Simulation summary

Bi6O8S [R-3, rhombohedral] (at 7.5 GPa) was studied in DFT-HSE06, where its theoretical lowest direct band-gap energy E_dir equals 2.816 eV. Cu3AgZn2Si2S8 [C2, monoclinic] was studied in PET-OMAD-S (machine-learned potential) (remark: without LO-TO splitting), where its ω_max(Γ) equals 506 cm^-1. KAsSeTe [R3m, rhombohedral] was studied in PET-MAD-S 1.6 (machine-learned potential) (remark: without LO-TO splitting), where its ω_max(Γ) equals 205 cm^-1. Within rVV10, C14H8Fe2N6O4S4 [P-1, triclinic] (at 6 GPa) (remark: doubtful: the cell isn't fully relaxed) is found to have a conduction-band effective mass of 4.76 m0. Within DFT (LDA), Co2PtPd [P4/mmm, tetragonal] (+0.5% uniaxial strain parallel to [001]) is found to have a net spin moment of 1.08 Bohr magnetons per atom. NiAu2Cu5 [Pmmm, orthorhombic] (at the lattice parameters of NiZn2Cu5) was studied in DFT-r2SCAN, where its mean NN distance equals 2.521 Å and its average Au-site bond length (12 nearest neighbors) equals 2.555 Å. Within optPBE-vdW, Mn2Al [I4/mmm, tetragonal] is found to have a formation energy per atom of -0.28 eV atom⁻¹. Within r2SCAN+D3(BJ), WRu6Ti5 [Cmmm, orthorhombic] is found to have a formation energy per atom of -0.67 eV atom⁻¹. cubic perovskite TlNiF3 [Pm-3m] (+2% biaxial strain in the (110) plane) was studied in DFT-r2SCAN, where its volume equals 13.9 Å³/atom. Ba2Os2O7 [Fd-3m, cubic] was studied in PET-OMat-S (machine-learned potential) (remark: without LO-TO splitting), where its ω_max(Γ) equals 526 cm^-1. ordered Ga0.75Al0.25As [Cm, monoclinic] was studied in DFT-PBEsol, where its volume equals 22.8 Å³/atom. 1T-VTe2 (ferromagnetic order) was studied in RPA@PBEsol (remark: doubtful: it includes the strain energy of another functional's geometry), where its formation energy per atom equals -0.40 eV atom⁻¹. MgAg2MoSe4 [I-4, tetragonal] was studied in DFT-PBEsol (remark: not the ground state), where its volume equals 25.4 Å³/atom. Ba2CdP2 [Cmc21, orthorhombic] (at the lattice parameters of Ba2MgP2) was studied in DFT-PBEsol, where its theoretical lowest direct band-gap energy E_dir equals 0.704 eV. Within vdW-DF3-opt1, La2Fe2CoPtB4 [C222, orthorhombic] (-1.5% uniaxial strain parallel to [001]) is found to have a density of states within about 0.2 eV of the Fermi energy of 0.507 states/eV per atom. Within GW (G0W0@r2SCAN), Al4B2N2As3P [P1, triclinic] is found to have a threshold energy for strong absorption (10 per micrometer) of 3.241 eV, a reflectance (589 nm) of 25.93 %, a refractive index at 589 nm of 3.074, an extinction coefficient κ (λ = 589 nm) of 0.046, a refractive index at 193 nm of 2.658 and an extinction coefficient κ (λ = 193 nm) of 2.633. Within MS-PBEl, Ba3Cr2O8 [R-3m, rhombohedral] (remark: doubtful: the cell's symmetry or starting geometry may have kept it from a lower structure) is found to have a density of states within about 0.4 eV of the Fermi energy of 0.397 states/eV per atom, a near-EF spin polarization of 100 % and a max. atomic spin moment ms of 0.942 μB. Within EAM (force field), Fe5Ni6Al [Immm] (remark: without LO-TO splitting) is found to have an ω_max(Γ) of 318 cm^-1. Within rev-vdW-DF2, Ga2Se3S2 [Cm, monoclinic] is found to have a volume of 23.4 Å³/atom. Within LDA (VWN), SrZrSb [I4/mmm] (+3.6% biaxial strain in the (001) plane, other dimensions held) is found to have a density of states within about 0.2 eV of the Fermi energy of 1.058 states/eV per atom. C2Cl4N3P [Cmcm, orthorhombic] (at 1.5 GPa) was studied in rVV10 (remark: doubtful), where its conduction-band effective mass equals 2.86 m0. Within r2SCAN+D3(BJ), TiWS2Se2 [P-3m1] (+1% biaxial strain in the (0001) plane) is found to have a density of states within about 0.4 eV of the Fermi energy of 0.265 states/eV per atom, a ΔE vs. the undeformed cell of 2.869 meV per atom and an average of the two in-plane principal stresses (tension taken as positive) of 2.271 GPa. Within DFT-r2SCAN, B1 InAs (at 3 GPa) is found to have a density of states within about 0.2 eV of the Fermi energy of 0.516 states/eV per atom and a Fermi velocity averaged over the Fermi surface of 8.174 10⁵ m/s. Within BEEF-vdW, Co2FeSi [Fm-3m] is found to have a bulk modulus B0 of 197 GPa. Within EAM (force field), TaMoFe4 [P-3m1] (+2.4% biaxial strain in the (0001) plane) is found to have a volume of 13.4 Å³/atom. Within DFT-PBEsol, MoRuIrO6 [P-3m1, trigonal] (ordered P-3m1 structure with 33% unlike-atom pairs) (remark: not the ground state) is found to have a volume of 9.6 Å³/atom. SnTiF6 [Fm-3m, cubic] was studied in DFT-HSE06, where its theoretical band gap equals 3.80 eV. YAuSi [P63/mmc, hexagonal] was studied in DFT-PBEsol, where its theoretical density equals 8.666 g/cm³, its mean NN distance equals 2.671 Å, its lattice parameter a equals 4.240 Å, its c equals 7.729 Å and its average Au-site bond length (3 nearest neighbors) equals 2.448 Å. Within DFT-r2SCAN, IrRh5Al8 [P2/m] (+1.5% biaxial strain in the (001) plane, other dimensions held) is found to have a density of states within about 0.4 eV of the Fermi energy of 0.418 states/eV per atom and an average of the two in-plane principal stresses (tension taken as positive) of 5.675 GPa. Within BEEF-vdW, MgPbSnS3 [P3m1, trigonal] is found to have a bulk modulus B0 of 57 GPa. TaTi2Se6 [C2/m] (-2.4% biaxial strain in the (001) plane) was studied in optB86b-vdW, where its density of states within about 0.2 eV of the Fermi energy equals 0.441 states/eV per atom. Pd8SbP2 [C2/m, monoclinic] (biaxially strained by +0.75% in the (100) plane) was studied in BEEF-vdW, where its density of states within about 0.4 eV of the Fermi energy equals 0.405 states/eV per atom.